First-principles data

optB86b-vdW+U gives Zn incorporated on the Cr sublattice (ZnCr) in MgCr2Te4 (magnesium chromium telluride) (I41/amd, no. 141) (site fraction 1/8) (remark: doubtful: the moment doesn't fit the electron count, so bands are partly filled on this k-mesh) a net spin moment of the cell of 20.78 μB and a largest spin moment on one atom of 3.450 μB.
HSE03 gives MgSn2 intermetallic (P-62m, no. 189) a density of states within about 0.4 eV of the Fermi level of 0.473 states/eV per atom.